Crystal; Space group; Case; Functional; Remark; Result
tetragonal Mo5Si3; I4/mcm; 0.2 at.% Mo-rich; PBEsol + transition-state theory with r²SCAN vibrations; "the same calculation in r2SCAN missed its lab check on diffusion in compounds; a lower path may exist"; "in-plane (basal) diffusion activation energy Q of Mo at 300 °C (net atomic transport, not tracer) 4.98 eV; common logarithm of the basal-plane net-transport diffusivity (not the tracer value) of molybdenum in cm²/s at 100 °C -69.8; common logarithm of the basal-plane net-transport diffusivity (not the tracer value) of molybdenum in cm²/s at 300 °C -46.7; common logarithm of the basal-plane net-transport diffusivity (not the tracer value) of molybdenum in cm²/s at 400 °C -40.1"
rhombohedral Al5Mo; R-3c; 0.2 at.% Al-rich; r²SCAN + transition-state theory with r²SCAN vibrations; "this method missed its lab check on diffusion in compounds; uses lower magnetic states in which it wasn't relaxed; a lower path may exist"; "local Arrhenius slope −kB ∂ln D/∂(1/T) at 300 °C for net-transport, non-tracer D of Mo along c 4.85 eV; log₁₀(Dc / cm² s⁻¹) for net Mo transport at 100 °C (non-tracer) -67.6; log₁₀(Dc / cm² s⁻¹) for net Mo transport at 300 °C (non-tracer) -44.8; log₁₀(Dc / cm² s⁻¹) for net Mo transport at 400 °C (non-tracer) -38.5; pre-exponential factor of the net-transport (non-tracer) diffusion coefficient of Mo along the c axis 0.006 cm²/s; ΔV* for Mo diffusion ∥ c (net transport, not tracer) 1.06 atomic volumes"